Computed values

TPSS predicts that GaBiSe4 [Cmmm] has a formation enthalpy of -0.05 eV per atom.

LDA gives Sc2CF2 [R-3m] a formation enthalpy of -2.62 eV per atom.

LDA gives Fe3Pd [Immm] (remark: doubtful: it includes the strain energy of another functional's geometry) a formation enthalpy of 0.12 eV per atom.

AM05 predicts that Ta2FeCu [P4/mmm] has a formation enthalpy of 0.02 eV per atom.

PET-OMat-S (machine-learned potential) gives Ag2PdHg2Cl8 [C2/m] (remark: doubtful: it includes the strain energy of another functional's geometry) a formation enthalpy of -0.66 eV per atom.

MACE-MPA-0 (machine-learned potential) gives TiMo2CrN4 [P3m1] a formation enthalpy of -0.69 eV per atom.

PET-OMat-S (machine-learned potential) gives ScNiC2 [P4/nmm] a formation enthalpy of -0.33 eV per atom.

MACE-MPA-0 (machine-learned potential) gives In5AgCu [I4mm] a formation enthalpy of 0.04 eV per atom.

r²SCAN+rVV10 predicts that MgMnCoPt [F-43m] has a formation enthalpy of -0.38 eV per atom.

SOGGA gives ordered SnS0.5Se1.5 [Pmm2] (remark: doubtful: it includes the strain energy of another functional's geometry) a formation enthalpy of -0.17 eV per atom.

r²SCAN gives tin(II) selenide [P-6m2] a formation enthalpy of -0.26 eV per atom. Measurements on SnSe (Pnma) find a formation enthalpy of -88.7 kJ/mol, or -0.46 eV/atom (298.15 K).

rVV10 predicts that Ta4MoSe10 [R3m] has a formation enthalpy of -0.70 eV per atom.

PBEsol predicts that Ni7Al2 [P-3m1] has a formation enthalpy of -0.33 eV per atom.

MACE-MPA-0 (machine-learned potential) predicts that ordered Ba0.5Ca0.5Ta0.5Nb0.5O3 [F-43m] has a formation enthalpy of -2.90 eV per atom.

MACE-MPA-0 (machine-learned potential) predicts that La6Sn3N2 [I4/mmm] has a formation enthalpy of -1.01 eV per atom.

PBEsol predicts that Ti4AlSnC2 [P-6m2] has a formation enthalpy of -0.80 eV per atom.

PET-OMat-S (machine-learned potential) gives Mn3Pd3Pt2Ni2 [P4mm] a formation enthalpy of -0.13 eV per atom.

PBEsol predicts that In4Bi [P-3m1] has a formation enthalpy of 0.02 eV per atom.

RPA@r²SCAN gives KHCl2 [R-3m] a formation enthalpy of -1.35 eV per atom.

vdW-DF-cx gives oxygen difluoride [Fm-3m] a formation enthalpy of 1.04 eV per atom.

r²SCAN gives WIr2Co [I4/mmm] a formation enthalpy of -0.24 eV per atom.

MS0 gives Zr3NbN [Pm-3m] a formation enthalpy of -0.71 eV per atom.

HSE06 gives TlInSn2Bi2 [P1] (remark: doubtful: it includes the strain energy of another functional's geometry) a formation enthalpy of 0.11 eV per atom.

r²SCAN+rVV10 predicts that GeC [P63/mmc] has a formation enthalpy of 0.80 eV per atom.